First-principles data

crystal & symmetry & case & theory & remark & result \\
\hline
monoclinic TeAsBr & #11 & - & r2SCAN+D3(BJ) & - & hole mass (harmonic mean over directions) 1.097 m_e; shear modulus (Hill average) 11.32 GPa; Young's modulus (Hill average) 29.13 GPa; energy relative to the C2/m structure 3.35 meV/atom; Poisson's ratio (Hill average) 0.287 \\
tetragonal CdZnSr₄Ge₄O₂S₁₂ & #81 & - & DFT-LDA & doubtful & hole mass (harmonic mean over directions) 1.594 m_e \\
tin selenide SnSe & - & isolated sheet & DFT-LDA & doubtful & hole mass (harmonic mean over directions) 0.076 m_e \\
La2FeAlO6 & C2/m & +1% biaxial strain in the (001) plane & DFT (PBEsol) & doubtful & hole mass (harmonic mean over directions) 1.693 m_e \\
rhombohedral yttrium scandium oxide Y₃ScO₆ & #146 & +1.6% [0001] uniaxial strain, lateral dimensions fixed & r2SCAN meta-GGA & doubtful & hole mass (harmonic mean over directions) 2.524 m_e \\
trigonal sodium strontium selenide Na₂SrSe₂ & #164 & -2% equibiaxial strain in (112̄0) & mTASK & - & hole mass (harmonic mean over directions) 1.167 m_e \\
Ga2S2Te & I41md & -3% biaxial strain in the (110) plane & DFT (PBEsol) & - & hole mass (harmonic mean over directions) 0.434 m_e; mean in-plane stress, positive in tension -1.834 GPa \\
orthorhombic ZnMg₃CsPAs₂ & #25 & -1.5% equibiaxial strain in (010) & r2SCAN meta-GGA & - & hole mass (harmonic mean over directions) 0.443 m_e; median energy of the optical transitions 4.455 eV; energy relative to the unstrained cell 3.105 meV/atom; mean in-plane stress, positive in tension -1.284 GPa \\